Simulation summary

According to r2SCAN+rVV10, MgCo (Fd-3m) has a density of states within about 0.4 eV of the Fermi energy of 0.808 states/eV per atom, a near-EF spin polarization of -56.74 % and a highest spin moment of any atom of 1.982 Bohr magnetons.
According to r2SCAN+rVV10, a neutral C vacancy (next to 6 Cr) in Ti2Cr2C3N (R-3m) (32-atom cell) has a density of states within about 0.4 eV of the Fermi energy of 0.461 states/eV per atom, a near-EF spin polarization of 30.86 %, a net spin magnetic moment per cell of 12.18 Bohr magnetons and a highest spin moment of any atom of 1.874 Bohr magnetons.
At the HSE06 level, a neutral Ir vacancy in NbIrCo4 (F-43m) (24-atom cell) (remark: doubtful: the run may have ended in a false, metastable or unconverged electronic or spin state) shows a density of states within about 0.4 eV of the Fermi energy of 0.396 states/eV per atom, a near-EF spin polarization of -18.97 %, a net spin magnetic moment per cell of 27.19 Bohr magnetons and a highest spin moment of any atom of 2.048 Bohr magnetons.
At the r2SCAN+SOC level, LaAuGe (No. 194) shows a density of states within about 0.4 eV of the Fermi energy of 0.429 states/eV per atom.